Computed values

r²SCAN predicts that the N_2O≡Si• dangling bond with added S, near the Si₄O₅N₂/Si(001) interface (d_int = 4.1 Å (in a-Si₄O₅N₂, from interface #1)) (remark: one site in one model; the site was built around H, so may be tight; a lower structure may be missing; the passivant also bonds to other atoms; not checked against measurements) has a passivation reaction energy (negative if exothermic) exchanging atoms with orthorhombic S8 (Fermi level at mid-gap of Si) of 0.22 eV and a passivation reaction energy (negative if exothermic) from H2S, releasing H2 (Fermi level at mid-gap of Si) of 0.51 eV.

r²SCAN gives S-decorated O vacancy near the interface of amorphous SiO₂ on amorphous InGaZnO₄ (interface model 2) (d_int = 1.3 Å (in a-InGaZnO₄, from interface #2)) (remark: one site in one model; a lower structure may be missing; the passivant doesn't stay bonded at the defect; an unsure charge correction; its depth differs with its charge; not checked against measurements) a passivation reaction energy (negative if exothermic) exchanging atoms with orthorhombic S8 (Fermi level at mid-gap of amorphous InGaZnO4) of -0.44 eV and a passivation reaction energy (negative if exothermic) from H2S, releasing H2 (Fermi level at mid-gap of amorphous InGaZnO4) of -0.15 eV.